Computed values

r2SCAN with HSE06 band edges gives the V_{O} defect in BaSrO2 (No. 166) (remark: further charges may be stable) an emission FWHM at 300 K for hole capture in charge state +1 of 0.48 eV.

DFT-r2SCAN gives the (100) surface of Ta3Zn2N (P4132) (ending in half a plane of TaN over Zn) a surface energy γ of 2.83 J/m².

DFT-HSE06 gives the Si_{Hf}-V_{O} complex in m-HfO2 an Eb for Si_{Hf}[0] + V_{O}[2+] → (Si_{Hf}-V_{O})[2+] (isolated defects minus complex) of 1.20 eV, an Eb for Si_{Hf}[0] + V_{O}[0] → (Si_{Hf}-V_{O})[0] (isolated defects minus complex) of 0.84 eV and an Eb for Si_{Hf}[-] + V_{O}[0] → (Si_{Hf}-V_{O})[-] (isolated defects minus complex) of 0.99 eV.

r2SCAN+rVV10 with HSE06 band edges predicts that the As_{i} defect in Ca3AsCl3 (No. 221) (in the growth regime where the defect forms most readily) has a formation energy (charge +1, Fermi level at VBM) of 2.56 eV, a formation energy (charge 0, Fermi level at VBM) of 3.08 eV, a formation energy (charge -1, Fermi level at VBM) of 3.57 eV, a formation energy (charge -2, Fermi level at VBM) of 5.45 eV and a formation energy (charge -3, Fermi level at VBM) of 7.60 eV.

DFT-r2SCAN predicts that the neutral V_{S} defect in ZnS (No. 156) (1a site (0, 0, 0.34), S-rich conditions) has an energy of formation with atoms fixed at their unrelaxed positions of 4.60 eV and a change in net magnetisation of 0.0 μ_B.

r2SCAN+rVV10 gives a dilute Mn dopant in orthorhombic PdSe2 (remark: it replaces Pd; with a chemical potential of -0.94 eV for the replaced atom) a ΔH_sol (elemental solute reference) of -1.13 eV.

r2SCAN+rVV10 gives CrSbSe3 (No. 62) a volume of 23.5 Å3/atom.

r2SCAN+rVV10 with HSE06 band edges gives the Nd_{Th} defect in ThNI (No. 129) (remark: 4f levels left out) a charge-state transition level (3+/-) referenced to the VBM of 0.71 eV and a charge-state transition level (3+/-) under the CBM of 3.00 eV.

r2SCAN with HSE06 band edges gives the Li_{i} defect in triclinic WO3 a charge-state transition level (+/0) referenced to the VBM of 2.96 eV and a charge-state transition level (+/0) under the CBM of 0.01 eV.

r2SCAN+rVV10 gives the (010) surface of SnGeTe2 (Pm) (ending in half a plane of SnTe over GeTe) a directionally averaged tensile surface stress of 0.1 N/m.

DD-RSH-CAM gives the S_{N} defect in CdCON2H4Cl2 (No. 2) a charge-state transition level (+/-) referenced to the VBM of 4.69 eV and a charge-state transition level (+/-) under the CBM of 2.67 eV.

r2SCAN+rVV10 with HSE06 band edges predicts that Se on Zn's site in CdZnSe2 (R3m) has a charge-state transition level (+/0) referenced to the VBM of 0.34 eV, a charge-state transition level (+/0) under the CBM of 1.38 eV, a charge-state transition level (0/-) referenced to the VBM of 1.41 eV, a charge-state transition level (0/-) under the CBM of 0.32 eV, a charge-state transition level (-/2-) referenced to the VBM of 1.46 eV and a charge-state transition level (-/2-) under the CBM of 0.27 eV.